Simulation summary

Compound, Symmetry, System, Functional, Remark, Result, measured
LiAgCuTaTe₄, "P222, orthorhombic", -, HSE06 hybrid DFT, doubtful, hole mass (harmonic mean over directions) 0.568 m_e, -
BaIn2O4, Fd-3m, -, DFT (PBEsol), doubtful, hole mass (harmonic mean over directions) 4.736 m_e, -
YSc₂N₃, "Cmcm, orthorhombic", -, TASK, -, hole mass (harmonic mean over directions) 0.365 m_e, -
Zr₃Pd₄P₂As₂, "I-42m, tetragonal", -, r2SCAN meta-GGA, -, hole mass (harmonic mean over directions) 0.317 m_e, -
HgHI, "P1, triclinic", "atomically thin sheet, thickness 1 layer", HSEsol, doubtful, hole mass (harmonic mean over directions) 3.071 m_e, -
MgBeZnTe₃, "P3m1, trigonal", -, DFT-LDA, -, hole mass (harmonic mean over directions) 0.269 m_e, -
KClF2, R-3m, -, HSEsol, doubtful, hole mass (harmonic mean over directions) 3.525 m_e, -
ordered Cd₀.₇₅Hg₀.₂₅S₀.₅Se₀.₅, "R3m, rhombohedral", -, r2SCAN+D4, -, hole mass (harmonic mean over directions) 0.204 m_e, -
ordered Cd₀.₈Zn₀.₂S₀.₈Te₀.₂, "I-4m2, tetragonal", -, r2SCAN meta-GGA, -, hole mass (harmonic mean over directions) 0.553 m_e, -
MgBeHg6S8, F-43m, -, revTPSS, -, hole mass (harmonic mean over directions) 0.239 m_e, -
Cd₂HfSnO₆, "P2₁/c, monoclinic", -, DFT (PBEsol), -, hole mass (harmonic mean over directions) 2.634 m_e; energy of mixing from CdSnO3 and CdHfO3 in the Pnma structure -4.152 meV/atom, -
RbSr₂TaO₅, "Immm, orthorhombic", -, MS-PBEl, doubtful, hole mass (harmonic mean over directions) 2.820 m_e, -
In3GaTeSe2S, Pm, -, r2SCAN meta-GGA, -, hole mass (harmonic mean over directions) 0.272 m_e, -
NaCoNi₂O₆, "C2/m, monoclinic", -, DFT (PBEsol), doubtful, hole mass (harmonic mean over directions) 6.388 m_e, -
Hf2SeS3, Pm, -, rVV10, -, hole mass (harmonic mean over directions) 0.459 m_e; shear modulus (Hill average) 20.16 GPa; Young's modulus (Hill average) 51.30 GPa; energy of mixing from HfS2 and HfSe2 in the R-3m structure 1.686 meV/atom; Poisson's ratio (Hill average) 0.272, -
InGaS2, P63mc, -, r2SCAN+D4, -, hole mass (harmonic mean over directions) 0.408 m_e, -
ordered Cd₀.₅Zn₀.₅Te₀.₇₅S₀.₂₅, "Cm, monoclinic", -, DFT (PBEsol), doubtful: the gap is so narrow that the bands may be inverted, hole mass (harmonic mean over directions) 0.181 m_e, -
CsTl3K4S4, Pm, -, r2SCAN meta-GGA, -, hole mass (harmonic mean over directions) 1.899 m_e; median energy of the optical transitions 4.633 eV, -
ScSbSe2Te, Cm, "sheet, 1 layer", DFT-LDA, -, hole mass (harmonic mean over directions) 0.476 m_e, -
zirconium(IV) sulfide (ZrS₂), "R-3m, rhombohedral", "atomically thin sheet, 4L", DFT-LDA, -, hole mass (harmonic mean over directions) 0.244 m_e, -
Ta₂W₂O₁₁, "R-3m, rhombohedral", -, HISS, doubtful, hole mass (harmonic mean over directions) 1.979 m_e, -
Cd2ZnSeTe2, I-4m2, -, r2SCAN meta-GGA, -, hole mass (harmonic mean over directions) 0.223 m_e, -
Al₆N₄AsP, "Cm, monoclinic", -, DFT (PBEsol), -, hole mass (harmonic mean over directions) 0.985 m_e; shear modulus (Hill average) 76.50 GPa; Young's modulus (Hill average) 195.7 GPa; highest zone-centre vibration of the computed cell 674.8 cm⁻¹; energy of mixing from Al3N2P and Al3N2As in the Cmc21 structure 1.642 meV/atom; Poisson's ratio (Hill average) 0.279, -
C3A (Ca₃Al₂O₆), "I4/mmm, tetragonal", -, DFT (PBEsol), -, hole mass (harmonic mean over directions) 1.011 m_e; shear modulus (Hill average) 74.94 GPa; Young's modulus (Hill average) 191.6 GPa; elastic constant C11 221.3 GPa; elastic constant C12 167.9 GPa, Ca3Al2O6 (Pa-3): Young's modulus 145 GPa
ordered Mg₄Ta₀.₅Nb₁.₅O₉, "P3, trigonal", -, DFT (PBEsol), doubtful, hole mass (harmonic mean over directions) 2.990 m_e, -
LiCd₂GaSe₄, "I-42m, tetragonal", -, HSE06 hybrid DFT, -, hole mass (harmonic mean over directions) 0.397 m_e, -
Ba₄PBiO, "I4mm, tetragonal", -, DFT (PBEsol), -, hole mass (harmonic mean over directions) 0.222 m_e; shear modulus (Hill average) 17.48 GPa; Young's modulus (Hill average) 45.34 GPa; elastic constant C11 59.91 GPa; elastic constant C12 30.49 GPa, -
Sr₂YSbO₆, "R-3, rhombohedral", -, vdW-DF2, -, hole mass (harmonic mean over directions) 3.506 m_e, -
Sc8Te7Se5, P1, -, r2SCAN meta-GGA, -, hole mass (harmonic mean over directions) 0.292 m_e; energy of mixing from Sc2Te3 and Sc2Se3 in the Fddd structure 23.60 meV/atom, -
CsLaTe₂, "R3m, rhombohedral", -, SG4, -, hole mass (harmonic mean over directions) 0.583 m_e, -
Pb8S2TeSe5, I4/mmm, -, r2SCAN meta-GGA, -, hole mass (harmonic mean over directions) 0.149 m_e; energy of mixing from Pb4STe3 and Pb4SSe3 in the P4/mmm structure 8.230 meV/atom, -
PbZnTe₂, "R3m, rhombohedral", -, SCAN, -, hole mass (harmonic mean over directions) 0.423 m_e, -